Calculated properties

The (100) facet of PdCs2H4 in P42/mnm (15.3 Å film) was studied in WC, where its computed VBM–CBM gap equals 3.05 eV.
ThLi2K2S4 in C2/m was studied in DFT-r2SCAN, where its computed VBM–CBM gap equals 3.05 eV.
The (11-20) surface of IrRhZn4Si2 in P-6m2 (8.1 Å film) was studied in HISS, where its computed VBM–CBM gap equals 0.00 eV.
Within r²SCAN-L, Hf2PdAu3 in P4mm is found to have a computed VBM–CBM gap of 0.00 eV.
Within DFT-HSE06, the (110) surface of V2MoCr in Fm-3m (10.5 Å film) is found to have a computed VBM–CBM gap of 0.00 eV.
The (110) facet of ordered Hf0.2Zr0.8C in I4/mmm (4.7 Å film) was studied in DFT-PBEsol, where its computed VBM–CBM gap equals 0.00 eV.
A 2D form of BiAs3S6 in P21/m (2 layers) was studied in HSE06+D3, where its computed VBM–CBM gap equals 1.37 eV.
Hg2ZnCd3O6 in C2/m was studied in DFT-HSE06, where its computed VBM–CBM gap equals 1.81 eV.
Within DFT-r2SCAN, FeCoSi in P-3m1 is found to have a computed VBM–CBM gap of 0.00 eV.
Within DFT-r2SCAN, Al4Mn4Si3Ge in I4mm is found to have a computed VBM–CBM gap of 0.00 eV.
Ti3Hf3GeSi2 in P-62m was studied in vdW-DF2, where its computed VBM–CBM gap equals 0.00 eV.
Within N12-SX, the (100) surface of RbO4Br in Pnma (14.1 Å film) is found to have a computed VBM–CBM gap of 5.70 eV.
Al2GaPSb2 in Imm2 was studied in DFT-HSE06, where its computed VBM–CBM gap equals 1.12 eV.
Within DFT-HSE06, HNiOCl in P63mc is found to have a computed VBM–CBM gap of 4.37 eV.
The (11-20) facet of Li4NaNBr2 in R-3m (3.8 Å film) was studied in DFT-HSE06, where its computed VBM–CBM gap equals 2.06 eV.
When CuAu3 (ordered L1_2, Pm-3m) is measured, the band gap is 0 eV (metallic, no gap). CuAu3 in R-3m was studied in DFT-HSE06, where its computed VBM–CBM gap equals 0.00 eV.